Within transition-state theory with Eckart tunneling on PBE0-D3(BJ)//ωB97X-D3(BJ), the addition RuO₄(g) + NH₃(g) → RuO₂(NH₂O)(OH)(g) (remark: not checked against measurements; part of the path wasn't followed, so the barrier may be higher; may be far slower at low pressure) is found to have a log10 k at 100 °C (high-pressure limit, k in cm³ molecule⁻¹ s⁻¹) of -23.4, a log10 k at 200 °C (high-pressure limit, k in cm³ molecule⁻¹ s⁻¹) of -21.2, a log10 k at 300 °C (high-pressure limit, k in cm³ molecule⁻¹ s⁻¹) of -19.7 and a log10 k at 400 °C (high-pressure limit, k in cm³ molecule⁻¹ s⁻¹) of -18.6.
Within ωB97X-D3(BJ), the transition state for gas-phase ligand exchange between TiBr₄ and SiH₂I₂ to give TiBr₃I and SiH₂BrI (singlet path) is found to have a r_Si–Br (forming bond) of 2.44 Å and a Mayer bond order of the forming Si-Br bond of 0.72.
Within ωB97X-D3(BJ), gaseous SiCl3(StBu)⁺ (doublet, cation of: (tert-butanethiolato)trichlorosilane) is found to have a ZPE correction of 3.543 eV.
the gas-phase dissociative electron attachment e⁻ + IrOBr3 → IrOBr2⁻ + Br was studied in PBE0-D3(BJ)//ωB97X-D3(BJ) (remark: not checked against measurements), where its reaction threshold energy from thermochemistry at 0 K equals -1.00 eV.
CH₃NCHC* → CH₂NCHC* + H* on Co/Si-terminated CoSi(100) was studied in optB88-vdW//rev-vdW-DF2 (remark: not checked against measurements), where its ΔE_rxn (species adsorbed separately) equals 0.94 eV.
Within PBE0-D3(BJ)//ωB97X-D3(BJ), B⁻ formation from gas-phase BN by electron attachment with loss of atomic N (parent molecule: boron mononitride) (remark: not checked against measurements) is found to have a reaction threshold energy from thermochemistry at 0 K of 4.25 eV.
an adsorbate layer of CO on NiSi₂(111) with Si termination (1.15 nm² cell) was studied in rev-vdW-DF2, where its work function for an areal density of 0.9 adsorbates per nm² equals 4.73 eV, its mean atoms-in-molecules (Bader) net charge per adsorbate at 0.9 per square nanometre equals -0.50 e, its work function for an areal density of 3.5 adsorbates per nm² equals 5.11 eV, its mean atoms-in-molecules (Bader) net charge per adsorbate at 3.5 per square nanometre equals -0.60 e, its work function for an areal density of 5.2 adsorbates per nm² equals 5.04 eV and its mean atoms-in-molecules (Bader) net charge per adsorbate at 5.2 per square nanometre equals -0.58 e.
the reaction cyclo[CCCH2CH2CHCHCH2CH]* + O* → cyclo[CCCH2CH2CCHCH2CH]* + OH* on Rh(211) was studied in optB88-vdW//rev-vdW-DF2 (remark: not checked against measurements), where its ΔE_rxn (species adsorbed separately) equals 0.25 eV.
Sn-substituted perovskite CaTiO₃ (3 Sn on Ti sites per 8 formula units) (one quasi-random cell, stress-free, space group P1, pseudocubic axes a ≤ b ≤ c, single domain at 0 K and fixed strain) was studied in LDA (remark: the same calculation in r2SCAN+rVV10 missed its lab check; the cell is polar, so this may be a frozen ferroelectric's response; r2SCAN+rVV10 overestimates undoped CaTiO3's permittivity), where its Tr(ε_static)/3 equals 86.6, its ε_s along a equals 105, its b-axis static k value equals 107 and its c-axis static dielectric constant equals 47.3.
one Cl atom replacing one O atom in amorphous In-Ga-Zn oxide (In:Ga:Zn atomic ratio 3:1:1) (Fermi level at the conduction band minimum, against ½Cl2 and ½O2) was studied in r2SCAN (remark: a learned potential made the glass; not checked against measurements; the sites that gave a value needn't be typical; some sites trap no further electrons; some of its traps are shallow in r2SCAN, and may ionise in a larger cell), where its σ of the defect formation energy E^f over all sampled sites for q = -1 equals 0.75 eV.
Within r2SCAN-D4//ωB97X-D3(BJ), dissociative electron ionisation of an isolated AlH(SH) molecule into Al(SH)⁺, atomic hydrogen and 2 outgoing electrons (remark: not checked against measurements) is found to have a reaction threshold energy from thermochemistry at 0 K of 10.35 eV.
gaseous InHBr (name: bromohydridoindium) was studied in ωB97X-D3(BJ), where its In–H distance equals 1.758 Å, its In–Br distance equals 2.482 Å and its bromine–indium–hydrogen angle equals 116 deg.
An interstitial Ni atom in monoclinic HfO₂ (charge -1, spin 1/2, about C1 symmetry, nucleus: Ni with 3 O at 1.94 to 2.14 Å and 5 Hf at 2.56 to 2.71 Å, part of the defect and with the most spin) was studied in r2SCAN on HSE06 geometries (remark: transition-metal guests' couplings missed their lab check; this charge is never the stable one; much of the isotropic part may be the PAW potential's error; the orbital term is left out, and may be large), where its A_iso(⁶¹Ni) equals -194 MHz.
Within r2SCAN+rVV10//rev-vdW-DF2, Al(CH₃)I₂ adsorbed on the Cu(111) surface (remark: the same calculation in rev-vdW-DF2 missed its lab check on binding energies) is found to have a harmonic ΔG_ads at 200 °C, 10 Pa of -1.43 eV, a harmonic ΔG_ads at 300 °C, 10 Pa of -1.16 eV and a harmonic ΔG_ads at 400 °C, 10 Pa of -0.90 eV.
Within r2SCAN+rVV10, Y,Gd-codoped polar orthorhombic (Pca2_1) ZrO₂ with Y on 6.25% and Gd on 6.25% of the cation sites and compensating vacancies on 3.12% of the O sites (stress-free, one quasi-random Zr28Y2Gd2O62 cell, single domain, axis 1 the long one and 3 along the polarization as counted from fluorite) (remark: a more distorted form of the stress-free polar phase is lower) is found to have a frozen-ion piezoelectric stress coefficient e33 of 0.54 C/m2, an internal-strain contribution to the piezoelectric constant e33 of -1.54 C/m2 and a clamped-ion elastic constant C33 of 413 GPa.
Within rev-vdW-DF2, Mo(PF₃) on tetragonal MoSi₂(112) with Si termination is found to have an adsorbate net charge from Bader charge analysis of -0.03 e, a ΔΦ upon adsorption (1 adsorbate per 1.24 nm²) of 0.25 eV and a top harmonic vibrational frequency of the adsorbed species of 806 cm-1.
gaseous InMe(dmp) (name: (3-dimethylaminopropyl)(methyl)indium) was studied in ωB97X-D3(BJ), where its ZPE correction equals 5.558 eV.
Si(CH3)(OC(CH3)(CHC(CH3)(O))) adsorbed on Ni(111) was studied in rev-vdW-DF2, where its adsorbate net charge from Bader charge analysis equals -0.14 e, its ΔΦ upon adsorption (1 adsorbate per 0.85 nm²) equals -1.06 eV and its top harmonic vibrational frequency of the adsorbed species equals 3049 cm-1.
wz-AlN with a cation-site La concentration of 8.33% ((0001) film at +3% biaxial strain, one quasi-random Al44La4N48 cell) was studied in PBEsol (remark: the same calculation in r2SCAN+rVV10 missed its lab check), where its square of the thickness-mode electromechanical coupling factor k_t equals 16.4 %.
Interstitial C in OsSi (Pm-3m) was studied in RPBE + defect scattering theory (remark: not checked against measurements; may not be converged with the cell's size; spin-orbit coupling would change it), where its residual resistivity increase per at.% of defects, dilute limit equals 14.0 μΩ cm per at.%.
Within RPBE ΔSCF on r2SCAN+rVV10 geometries, an O atom (bonded to 2 O, and to Ru of the surface) of intact adsorbed O3 on Ru(0001), with a full layer of H in fcc hollows (coverage 0.99 per nm²) (remark: not checked against measurements; at best metastable, as a reacted form is lower; a bond of the surface opens) is found to have a core-level O 1s binding-energy shift (relative to O bonded to 2 O in gaseous O3, after adding the adsorbate-free surface's work function) of -9.09 eV.
Within r2SCAN + T-matrix and Boltzmann transport, an interstitial Na atom in zincblende BP (F-43m) (charge +1, no free-carrier scattering, 1e20 defects/cm³) (remark: this method missed its lab check on dopants that give free carriers) is found to have a reduction in lattice thermal conductivity at 300 K of 49 % and an additional thermal resistivity at 300 K of 2.0 m K/kW.
Within transition-state theory on PBE0-D3(BJ), the gas-phase reaction PH2(NEtMe) → PH2(NHMe) + C2H4 (remark: not checked against measurements) is found to have a log10 k_uni (s⁻¹) in the high-pressure limit at 200 °C of -18.0, a log10 k_uni (s⁻¹) in the high-pressure limit at 300 °C of -12.6 and a log10 k_uni (s⁻¹) in the high-pressure limit at 400 °C of -8.7.
an amorphous ternary oxide containing indium and gallium in a mole ratio of 1 to 2 (defect-free, quenched sample 1) was studied in LAK ΔSCF on r2SCAN geometries (remark: such values missed their lab check; a learned potential made the glass), where its Δ[E_B(O 1s) − E_B(In 3d)] (mean binding energies, relative to crystalline In₂O₃) equals 0.12 eV and its change in the average O 1s − Ga 2p binding energy difference relative to crystalline β-Ga₂O₃ equals -0.28 eV.
H migration by the interstitial mechanism in ScAl (Pm-3m) (no tunneling, under 1 bar of H2, as if the solution stayed dilute and no compound formed) was studied in PBEsol + harmonic transition-state theory on rescaled r2SCAN geometries and vibrations (remark: not checked against measurements), where its common logarithm of the permeability coefficient in atoms per metre per second at 100 °C equals 14.6, its common logarithm of the permeability coefficient in atoms per metre per second at 400 °C equals 16.8 and its common logarithm of the permeability coefficient in atoms per metre per second at 800 °C equals 17.9.
Within optB88-vdW//rev-vdW-DF2, CCHC(CHC)CHC adsorbed on the Co(0001) surface (remark: the same calculation in rev-vdW-DF2 missed its lab check) is found to have a formation energy (reference species: CH₄(g), H₂(g)) of 8.50 eV.
H interstitial in amorphous In-W-O (In:W = 14:1) (156-atom sample no. 1, Fermi level at the conduction band minimum, against ½H2) was studied in HISS (remark: a learned potential made the glass; not checked against measurements; includes a lasting rearrangement of the glass), where its formation energy at the energetically preferred site for a hydroxyl beside a pair of trapped electrons, net charge -1 equals 0.30 eV.
gaseous Cu(NH2) (name: amidocopper) was studied in PBE0-D3(BJ)//ωB97X-D3(BJ) (remark: not checked against measurements), where its vertical ionization energy equals 8.32 eV, its IP_ad equals 7.85 eV, its vertical electron affinity equals 0.71 eV, its adiabatic electron affinity (EA_a) equals 0.74 eV and its vertical detachment energy (VDE) of the anion equals 0.78 eV.
Within RPBE, diffusion of the Ti self-interstitial along the coincidence interface of C54 TiSi2(001) with bcc Ta(110) (matched at 6:15 surface cells, rotated by 10.7°, Ta strained by 1.6% and 0.2%, with a the shortest axis and c the longest) (remark: the same calculation in r2SCAN missed its lab check; an idealized interface) is found to have an activation energy for migration along [110] of 2.39 eV and an in-plane migration barrier perpendicular to [110] of 2.39 eV.
Within rev-vdW-DF2, a cobalt film strained to the in-plane lattice constant of bare cubic TaN(100) (remark: the same calculation in r2SCAN+rVV10 missed its lab check on wetting; includes a change of the substrate itself; a soft, vacancy-free slab, unlike the real crystal; the slab's layers can slide, which moves energies by 0.2 eV) is found to have an energy cost per atom of growing monolayer 3 from strain-free bulk metal of 0.11 eV.
Within rev-vdW-DF2, the Si-terminated ZrSi₂(021) surface with one Si atom at 5.6 Å depth replaced by C (axes c < a < b) (remark: this method missed its lab check on pure metals) is found to have a substitutional defect formation energy (μ_C from gaseous CH₄ minus 2 H₂, μ_Si from bulk solid Si) of 2.93 eV.
A vacancy of Si in diamond cubic Si (Fd-3m) (charge +1, spin 1/2, about D2d symmetry, nucleus: Si with 4 Si at 2.34 to 2.39 Å, 2.35 Å from the atom with the most spin, mean of 8 alike) was studied in DD-PBE0 on HSE06 geometries (remark: the ground state is unsure; may not be the lowest state of this charge; not fully relaxed; not the lowest state that a search found), where its spin density integrated over the atom's Voronoi cell equals 0.020 electrons.